{"compound": "Rh", "space_group": "Fm-3m, #225", "system": "random distribution of Ti on the Rh sublattice, 12.0 per 100 lattice sites, atoms at rest, averaged over directions", "method": "LDA + Kubo-Greenwood on PBEsol geometries", "electrical resistivity in the T → 0 limit [μΩ-cm]": 34.6, "ρ_res/c (c = defect concentration) [μΩ cm per % of sites]": 2.9}
{"compound": "Ta2N", "space_group": "P-3m1", "system": "randomly placed Ru atoms on Ta sites, 12.1 per 100 lattice sites, or 18% of the Ta sites, atoms at rest, averaged over directions", "method": "LDA + Kubo-Greenwood on PBEsol geometries", "electrical resistivity in the T → 0 limit [μΩ-cm]": 148, "ρ_res/c (c = defect concentration) [μΩ cm per % of sites]": 12}
{"compound": "Mo", "space_group": "Im-3m, #229", "system": "random distribution of Ge on the Mo sublattice, 12.0 per 100 lattice sites, atoms at rest, averaged over directions", "method": "LDA + Kubo-Greenwood on PBEsol geometries", "electrical resistivity in the T → 0 limit [μΩ-cm]": 88.7, "ρ_res/c (c = defect concentration) [μΩ cm per % of sites]": 7.4}
{"compound": "Ru", "space_group": "P6_3/mmc, #194", "system": "random distribution of W on the Ru sublattice, 12.0 per 100 lattice sites, atoms at rest, averaged over directions", "method": "PBEsol + Kubo-Greenwood", "electrical resistivity in the T → 0 limit [μΩ-cm]": 18.5, "ρ_res/c (c = defect concentration) [μΩ cm per % of sites]": 1.5}
{"compound": "Cu", "space_group": "Fm-3m, #225", "system": "random distribution of Nb on the Cu sublattice, 5.8 per 100 lattice sites, atoms at rest, averaged over directions", "method": "LDA + Kubo-Greenwood on PBEsol geometries", "electrical resistivity in the T → 0 limit [μΩ-cm]": 88.4, "ρ_res/c (c = defect concentration) [μΩ cm per % of sites]": 15}
{"compound": "Al3Sc", "space_group": "Pm-3m, #221", "system": "random distribution of Cl on the Al sublattice, 5.8 per 100 lattice sites, or 8% of the Al sites, atoms at rest, averaged over directions", "method": "LDA + Kubo-Greenwood on PBEsol geometries", "remark": "many defects may have changed form on relaxing", "electrical resistivity in the T → 0 limit [μΩ-cm]": 98.9, "ρ_res/c (c = defect concentration) [μΩ cm per % of sites]": 17}
{"compound": "RuAl", "space_group": "Pm-3m, #221", "system": "random distribution of Mg on the Ru sublattice, 6.1 per 100 lattice sites, or 12% of the Ru sites, atoms at rest, averaged over directions", "method": "LDA + Kubo-Greenwood on PBEsol geometries", "electrical resistivity in the T → 0 limit [μΩ-cm]": 57.7, "ρ_res/c (c = defect concentration) [μΩ cm per % of sites]": 9.4}
{"compound": "Ir", "space_group": "Fm-3m, #225", "system": "random distribution of F on the Ir sublattice, 12.0 per 100 lattice sites, atoms at rest, averaged over directions", "method": "r²SCAN + Kubo-Greenwood on PBEsol geometries", "remark": "the lattice partly rebuilt itself on relaxing", "electrical resistivity in the T → 0 limit [μΩ-cm]": 56.7, "ρ_res/c (c = defect concentration) [μΩ cm per % of sites]": 4.7}
{"compound": "Al3Ti", "space_group": "I4/mmm, #139", "system": "random distribution of interstitial nitrogen, D022 structure, 6.2 per 100 lattice sites, atoms at rest, averaged over directions", "method": "r²SCAN + Kubo-Greenwood on PBEsol geometries", "remark": "not checked against measurements", "electrical resistivity in the T → 0 limit [μΩ-cm]": 106, "ρ_res/c (c = defect concentration) [μΩ cm per % of sites]": 17}
{"compound": "NiSi", "space_group": "Pnma, #62", "system": "random distribution of Zr on the Si sublattice, 3.1 per 100 lattice sites, or 6% of the Si sites, atoms at rest, averaged over directions", "method": "r²SCAN + Kubo-Greenwood on PBEsol geometries", "remark": "many defects may have changed form on relaxing", "electrical resistivity in the T → 0 limit [μΩ-cm]": 78.1, "ρ_res/c (c = defect concentration) [μΩ cm per % of sites]": 25}
{"compound": "amorphous solid Ru24Ta36N40", "system": "melt-quenched, atoms at rest", "method": "LDA + Kubo-Greenwood on PBEsol geometries", "remark": "the same calculation in r2SCAN missed its lab check on glasses; the true value may be far higher, owing to localization; not fully relaxed; a learned potential made the glass", "residual (temperature-independent) part of the resistivity [μΩ-cm]": 326}
{"compound": "W", "space_group": "Im-3m", "system": "randomly placed Ag atoms on W sites, 12.0 per 100 lattice sites, atoms at rest, averaged over directions", "method": "PBEsol + Kubo-Greenwood", "remark": "spin-orbit coupling, which is left out, would probably raise it", "electrical resistivity in the T → 0 limit [μΩ-cm]": 74.1, "ρ_res/c (c = defect concentration) [μΩ cm per % of sites]": 6.2}
{"compound": "TiN", "space_group": "Fm-3m, #225", "system": "random distribution of F on the N sublattice, 2.9 per 100 lattice sites, or 6% of the N sites, atoms at rest, averaged over directions", "method": "PBEsol + Kubo-Greenwood", "electrical resistivity in the T → 0 limit [μΩ-cm]": 34.9, "ρ_res/c (c = defect concentration) [μΩ cm per % of sites]": 12}
{"compound": "Sc2Al", "space_group": "P6_3/mmc, #194", "system": "random distribution of scandium vacancies, 5.9 per 100 lattice sites, or 9% of the Sc sites, atoms at rest, averaged over directions", "method": "LDA + Kubo-Greenwood on PBEsol geometries", "remark": "many defects may have changed form on relaxing", "electrical resistivity in the T → 0 limit [μΩ-cm]": 165, "ρ_res/c (c = defect concentration) [μΩ cm per % of sites]": 28}
{"compound": "TiSi2", "space_group": "Fddd, #70", "system": "random distribution of Ag on the Ti sublattice, 11.9 per 100 lattice sites, or 36% of the Ti sites, atoms at rest, averaged over directions", "method": "PBEsol + Kubo-Greenwood", "electrical resistivity in the T → 0 limit [μΩ-cm]": 165, "ρ_res/c (c = defect concentration) [μΩ cm per % of sites]": 14}
{"compound": "amorphous solid Ru35Ti65", "system": "melt-quenched, atoms at rest", "method": "LDA + Kubo-Greenwood on PBEsol geometries", "remark": "the same calculation in r2SCAN missed its lab check on glasses; one sample is partly crystalline; a learned potential made the glass", "residual (temperature-independent) part of the resistivity [μΩ-cm]": 139}